{"compound": "orthorhombic InSb (indium antimonide)", "space_group": "Pmmn", "method": "r²SCAN+D3(BJ)", "density of states within about 0.4 eV of the Fermi energy [states/eV per atom]": 0.411}
{"compound": "VMnFe4", "space_group": "P-6m2", "method": "PBEsol", "remark": "doubtful: the average over energy may be far from the value at the Fermi level itself, and can even change the other way", "density of states within about 0.4 eV of the Fermi energy [states/eV per atom]": 1.394, "spin polarisation near the Fermi level [%]": 0.64}